Simulation summary

- oxygen vacancy (V_O) in the vicinity of the Si4O5N2/Si(001) interface, layer: amorphous Si4O5N2, distance from interface 2: 2.7 Å, bonded atoms: 2 Si: HSE06 (remark: one site in one model; this method missed its lab check) isotropic Si-29 hyperfine coupling of the atom with the most spin (charge state +1) -1178.6 MHz
- SiCl4 on Ir(111) precovered with 0.25 ML O in fcc sites, (2×2) cell, coverage 0.98 per nm², reacted: split into SiCl3 (on Ir and O) and Cl (on Ir), 1 Si-Cl bond opened: rev-vdW-DF2 (remark: not checked against measurements; other products may be lower) reactive adsorption energy from the gas (negative if exothermic) -1.85 eV
- tetragonal (P42/nmc) Hf0.5Zr0.5O2 with Y on 3.12% of the cation sites and Ta on 3.12% of the cation sites, stress-free, one quasi-random Hf15Zr15YTaO64 cell: r2SCAN+rVV10 (remark: this method missed its lab check; functionals disagree widely) mean static permittivity (at fixed strain) 92.1, lowest principal static permittivity (at fixed strain) 18.3, middle principal static permittivity (at fixed strain) 103.0, highest principal static permittivity (at fixed strain) 155.1
- H loss from CH3CHC* to give CH2CHC* and H* on the Si-terminated (210) facet of TiSi (axis convention b < c < a): rev-vdW-DF2 (remark: not checked against measurements) reaction energy (each species adsorbed separately) 0.07 eV
- MgO [Fm-3m], C on O's site, charge -1, spin 1/2, about D3d symmetry: DD-PBE0 on HSE06 geometries net spin on all the C atoms 0.70 electrons, net spin on all the Mg atoms 0.17 electrons, net spin on all the O atoms 0.12 electrons
- non-crystalline In-Zn oxide of metal composition In:Zn = 5:1, In atom (bonded to 5 O; to 6 O without the defect; 2.71 Å from the defect) at an O vacancy holding one H (charge -1; as H on metal; the missing O was bonded to 3 In; nearest metals In at 1.9 Å, In at 2.0 Å, In at 2.4 Å, In at 2.7 Å and Zn at 4.0 Å): LAK on r2SCAN geometries (remark: such values missed their lab check, which had only other elements; a learned potential made the glass; the structure isn't a minimum in HSE06; it may ionize in a larger cell; metals trap two of the electrons, and in HSE06 such forms are almost never as stable as charge +1) quadrupole coupling C_Q of ¹¹⁵In 230 MHz
- cyclo[C(CH3)CH2CH2CH2CH2] adsorbed on Pt(111): rev-vdW-DF2 net Bader charge on the adsorbate 0.13 e, work function change on adsorption (one adsorbate per 1.29 nm²) -0.81 eV, highest harmonic wavenumber of the adsorbate 2994 cm-1
- gas-phase dissociative ionization e⁻ + GeH3Me → GeH3 + CH3⁺ + 2 e⁻: B2GP-PLYP-D3(BJ)//ωB97X-D3(BJ) (remark: not checked against measurements) thermochemical threshold energy at 0 K 13.06 eV
- gas-phase electron–ZnH(SiH3) collision process yielding the Zn(SiH3)⁺ fragment ion, a neutral H atom and 2 free electrons: ωB97M-V//ωB97X-D3(BJ) (remark: not checked against measurements) thermochemical threshold energy at 0 K 10.05 eV
- CsCl-type AgLi [Pm-3m], (110) surface orientation, in-plane transport direction orthogonal to [001], no grain boundaries, purely diffuse surface scattering: r2SCAN + a Boltzmann size-effect model (remark: not checked against measurements; its bulk resistivity comes from a calculation that missed its lab check) square-wire resistivity at 295 K (5 nm wide) 30.6 μΩ cm, square-wire resistivity at 295 K (10 nm wide) 18.8 μΩ cm, square-wire resistivity at 295 K (20 nm wide) 12.8 μΩ cm
- gas-phase dissociative ionization e⁻ + Ni(C2Me2)(CO)3 → Ni(C2Me2)(CO)2⁺ + CO + 2 e⁻, C2Me2: 2-butyne: PBE0-D3(BJ)//ωB97X-D3(BJ) (remark: not checked against measurements; the double hybrid and the other functionals disagree) thermochemical threshold energy at 0 K 7.65 eV
- Si(111) with every top Si atom bearing a single F, etch step (*Si)3Si• + IF5(g) → (*Si)3SiF + IF4(g) (the dangling bond taking F from IF5), surface unit cell of 1.15 nm²: HSE06-D3(BJ)//r2SCAN+rVV10 (remark: not checked against measurements) adsorption energy before reaction (negative if bound) -0.39 eV, reaction energy (from the separated reactants to the separated products) -1.69 eV, reaction energy (from the separated reactants to the adsorbed products, before desorption) -1.78 eV, desorption energy of the gaseous product 0.09 eV
- the reaction Nb(CH2)(CH3)2Cl2* → Nb(CH3)2Cl2* + CH2* on Si-terminated NbSi2(10-12): optB88-vdW//rev-vdW-DF2 (remark: this method puts whole depositions too far uphill; a bond is so stretched that an adsorbate may be little more than its pieces; the surface itself rearranges) reaction energy (each species adsorbed separately) -0.71 eV
- pristine (101) facet of anatase TiO2, etch step *OH + *OH → *O + H2O(g) (H2O forming from OH and a neighbouring OH; once the site has reacted with 2 HF), surface unit cell of 1.16 nm²: rev-vdW-DF2//r2SCAN+rVV10 (remark: not checked against measurements; a better way to the gas may need less) desorption energy of the gaseous product 0.67 eV
- amorphous InGaZnO4 (cooled at 3 K/ps), O atom (bonded to 1 In, 1 Ga and 2 Zn; 3.51 Å from the defect) at an O vacancy (charge 0; the missing O was bonded to 2 Ga and 2 Zn; nearest metals Ga at 1.5 Å, Zn at 1.8 Å, Zn at 1.9 Å, Ga at 2.4 Å and Zn at 3.5 Å): HSE06 on r2SCAN geometries (remark: such values missed their lab check; a learned potential made the glass) quadrupole coupling C_Q of ¹⁷O 2.79 MHz
- non-crystalline In–Ga–Zn oxide with [In]:[Ga]:[Zn] = 4:2:3, In atom (bonded to 5 O at 2.06 to 2.24 Å), melt-quench model no. 2, without defects: r2SCAN with semicore states (remark: such values missed their lab check, which had only other elements; a learned potential made the glass) quadrupole coupling C_Q of ¹¹⁵In 278 MHz
- gas-phase negative ion formation via e⁻ + SiFI2 → SiFI⁻ + I: PBE0-D3(BJ)//ωB97X-D3(BJ) (remark: not checked against measurements) thermochemical threshold energy at 0 K 0.35 eV
- Lu2Mo2C3 [C2/m], r2SCAN structure, axes b < c < a: r2SCAN with spin–orbit coupling + Boltzmann transport with a constant mean free path (remark: the same calculation in r2SCAN missed its lab check; the mean Hall coefficient's sign depends on the scattering that is assumed; so anisotropic that a polycrystal's value can lie far from the mean) ordinary weak-field Hall coefficient at 295 K (negative if electron-like) (averaged over directions) 1.76 ×10⁻¹⁰ m³/C
- gas-phase dissociative electron attachment e⁻ + ZrMeCl3 → ZrCl3 + CH3⁻: PBE0-D3(BJ)//ωB97X-D3(BJ) (remark: not checked against measurements) thermochemical threshold energy at 0 K 3.02 eV
- the aqueous cleavage of the Ge-Ge bond of Ge(SiH3)2(OH)-GeH3 (a cluster model of SiGe) by F⁻, 3 further explicit waters, etchant at 1 mol/L, direct path with no adduct: LC-ωPBE-D3(BJ)/SMD//B3LYP-D4 (remark: this method missed its lab check) Gibbs energy of the reactant complex relative to the separated reactants (25 °C) 28.8 kJ/mol, Gibbs energy of the intermediate relative to the separated reactants (with the bond broken and a new group on the center, 25 °C) 132.4 kJ/mol, Gibbs energy of the second transition state relative to the separated reactants (H transfer, 25 °C) 145.5 kJ/mol, Gibbs energy of the product complex relative to the separated reactants (25 °C) 45.5 kJ/mol
- Ru(0001), with a full layer of H in fcc hollows, C atom (in C9H24NO3Si, which has no bond to the surface; bonded to 2 H, N and C) of reacted (3-aminopropyl)triethoxysilane (turned into C9H24NO3Si (with H from the slab, with no bond to the surface)), coverage 0.63 per nm²: r2SCAN ΔSCF on r2SCAN+rVV10 geometries (remark: not checked against measurements; other products may be lower) initial-state part of the C 1s shift (relative to C bonded to 2 H, N and C in gaseous APTES, after adding the adsorbate-free surface's work function) 2.91 eV
- polar orthorhombic (space group No. 29) HfO2 co-substituted with Y (6.25% of cation sites) and Ti (3.12% of cation sites) plus compensating O-site vacancies (1.56% of O sites), 0 GPa, Hf29Y2TiO63 quasirandom supercell, single configuration: r2SCAN+rVV10 mean Bader charge of Y 2.25 e, mean Bader charge of Hf 2.73 e, mean Bader charge of Ti 2.32 e, mean Bader charge of O -1.36 e
- non-crystalline In–Ga–Zn oxide with [In]:[Ga]:[Zn] = 3:1:1, O atom (bonded to 2 Ga and 1 Zn at 1.83 to 1.97 Å), melt-quench model no. 4, without defects: HSE06 on r2SCAN geometries (remark: such values missed their lab check; a learned potential made the glass) quadrupole coupling C_Q of ¹⁷O 4.78 MHz
- TiO2:Bi,H (rutile, 1 Bi_Ti + 1 H_i in 8 f.u.), most favorable arrangement found, P1 symmetry, no external stress: r2SCAN+rVV10 (remark: not checked against measurements) share of O in the valence band edge 0.60, share of Bi in the valence band edge 0.25, share of Ti in the valence band edge 0.14, share of Ti in the conduction band edge 0.95, share of O in the conduction band edge 0.05
- monoclinic ZrO2(010) between TiN(001) electrodes with 5.5 more O per nm², O atom (bonded to 2 Ti at 1.99 to 2.14 Å and 2 Zr at 2.17 to 2.23 Å; 1.8 Å into the monoclinic ZrO2(010) from the electrode's outer plane) in a stack: LAK ΔSCF on r2SCAN geometries (remark: atoms' shifts narrowly missed their lab check; one small model of the interface; the oxide's binding energies are probably too high) core-level O 1s binding energy (from the Fermi level, calibrated to one measured line) 530.16 eV
- bare Mo(110) surface, reaction HCOOH → O2CH* + H* (by O-H scission), 1.12 nm² surface unit cell: optB88-vdW//r2SCAN+rVV10 (remark: r2SCAN+rVV10 missed its lab check on barriers) activation barrier (from the adsorbed state) 0.68 eV, transition-state energy (relative to the separated reactants) -1.03 eV
- SiC [F-43m], glide on (111) with slip vector 1/2[1-10], shuffle set, p = 10×10²⁰ cm⁻³: PBEsol on r2SCAN geometries (remark: not checked against measurements) unstable stacking fault energy (also relaxed sideways) 3268 mJ/m²
- non-crystalline In–Ga–Zn oxide with [In]:[Ga]:[Zn] = 5:1:6, In atom (bonded to 6 O; 3.72 Å from the defect) at an O vacancy holding one H (charge -1; as H on metal; the missing O was bonded to 4 In; nearest metals In at 1.7 Å, In at 2.2 Å, In at 2.3 Å, In at 2.6 Å and In at 3.7 Å): r2SCAN (remark: not checked against measurements; a learned potential made the glass; it may ionize in a larger cell; metals trap two of the electrons, and in HSE06 such forms are almost never as stable as charge +1; without the cell's charged background, about 0.2 eV higher per unit of positive charge; with the core hole its sign may differ) initial-state In 1s binding-energy shift (relative to its element's mean in the defect-free film) -0.42 eV, initial-state In 1s binding-energy shift (relative to the same atom without the defect) -0.10 eV
- non-crystalline In–Ga–Zn oxide with [In]:[Ga]:[Zn] = 2:3:1, O atom (of a hydroxyl; neighbours Ga at 1.93 Å (which has 4 O), In at 2.17 Å (6 O); H at 0.986 Å; 0.99 Å from the defect) at interstitial H (charge -1; as a hydroxyl; nearest metals Ga at 2.4 Å, In at 2.6 Å, Ga at 2.6 Å, In at 3.0 Å and Zn at 3.1 Å): r2SCAN ΔSCF (remark: a learned potential made the glass; metals trap two of the electrons, and in HSE06 such forms are almost never as stable as charge +1; without the cell's charged background, about 0.2 eV higher per unit of positive charge) core-level O 1s binding-energy shift (relative to its element's mean in the defect-free film) 0.63 eV
- CHC(CF3)O adsorbed on the Rh(111) surface: r2SCAN+rVV10//rev-vdW-DF2 (remark: the same calculation in rev-vdW-DF2 missed its lab check; the slab's lower magnetic state isn't used) formation energy (against CH4(g), H2O(g), HF(g) and H2(g)) 4.80 eV
- third transition state in the aqueous cleavage of the Si-O bond of Si(OSiH3)2(OH)-OSiH3 (a cluster model of SiO2) by water (helped by ethylenediamine), 3 further explicit waters, etchant at 1 mol/L, associative path; at this point: Si-O breaks: B3LYP-D4/C-PCM Si-O distance (bond to the leaving group) 2.374 Å, magnitude of the imaginary frequency 152 cm-1
- a free-standing (101) film of 8 cation layers cut from polar orthorhombic (Pca21) HfO2, polar axis c, with 4 H2O taken up on each face and 1 × (H⁺ taken off on the positive face and H⁺ added on the negative face) per 36 Å² cell: one-shot HSE06 on r2SCAN+rVV10 orbitals and geometries (remark: this method missed its lab check; some molecules are loosely bound and turn easily; sensitive to the arrangement of H; the k-mesh can miss a band edge) ionisation energy (from the bulk band edge, polarization's positive face) 7.27 eV, ionisation energy (from the bulk band edge, polarization's negative face) 5.67 eV